First-principles data

Crystal & Case & Method & Remark & Electron affinity χ [eV] \\
\hline
WS$_2$ & sheet, two monolayers stacked with a 180° twist, sulfur above sulfur & r2SCAN & - & 3.89 \\
PtSe2 & sheet, two layers, parallel, Se over Se & PBE+D3(BJ) & - & 4.48 \\
BiInSeTe$_2$ & sheet, parallel bilayer, Te-on-Se stacking & LDA & doubtful & 5.32 \\
SnZnSe2 & sheet, two layers, turned 180°, Se over Se & PBE+D3(BJ) & doubtful & 5.57 \\
InGaSe2 & sheet & PBE+D3(BJ) & doubtful & 4.40 \\
Bi$_2$SeTe$_2$ & sheet, bilayer, one layer rotated by 180°, Te directly above Se & PBE & doubtful & 5.23 \\
WSSe & sheet, two layers, turned 180°, S over a hollow & PBE+D3(BJ) & doubtful & 3.27 \\
PbBi2Te4 & sheet, two layers, parallel, Te over a deeper Te & LDA & - & 4.74 \\
InGaTe$_2$ & sheet & r²SCAN+D3(BJ) & doubtful & 3.90 \\
WTe2 & sheet, two layers, turned 180°, Te over W & LDA & - & 3.90 \\
InSe & sheet, bilayer, one layer rotated by 180°, Se directly above In & r2SCAN & - & 4.47 \\
ScBiSe2Te & sheet, two layers, turned 180°, Te over Bi & PBE+D3(BJ) & doubtful & 3.89 \\
BiSbSe$_3$ & sheet, bilayer, one layer rotated by 180°, Se directly above Sb & HSE06+D3(BJ) & doubtful & 4.83 \\
GeSSe & sheet, bilayer, one layer rotated by 180°, Se directly above S & HSE03 & doubtful: the step to a band edge, which was taken from another method's bands, may not hold here & 5.98 \\
MoSSe & sheet, bilayer, 180° twist, S above a hollow site & vdW-DF-C09 & doubtful & 3.79 \\
InGaO$_2$ & sheet, two monolayers in the same orientation, oxygen above oxygen & PBE & doubtful: the smearing may have much effect on the result & 7.11 \\
In2TeSe & sheet & HSE06 & doubtful & 3.83 \\
MoSe$_2$ & sheet & HSE06@PBE & - & 3.34 \\
InGaS$_2$ & sheet, bilayer, one layer rotated by 180°, S directly above In & r2SCAN & doubtful & 4.75 \\
WSTe & sheet, parallel bilayer, S-on-W stacking & PBE & doubtful & 2.99 \\
GaS & sheet, two layers, parallel, S over a hollow & PBE+D3 & - & 3.63 \\
ZrS$_2$ & sheet, bilayer, 0° twist, S over deeper-lying S & LDA & - & 5.67 \\
PbCl$_2$ & sheet, two monolayers stacked with a 180° twist, chlorine above chlorine & PBEsol & - & 4.39 \\
InS & sheet, two layers, parallel, S over S & optB88-vdW & - & 5.25 \\